Q: What does SevenNet-l3i5 (machine-learned potential) give for MnCo2Pt [P4/mmm]?
A: The elastic constant C44 is 115.2 GPa, the Poisson's ratio (Hill average) is 0.253, the longitudinal speed of sound in a polycrystal is 4.625 km/s, the transverse speed of sound in a polycrystal is 2.659 km/s and the elastic Debye temperature is 377.6 K.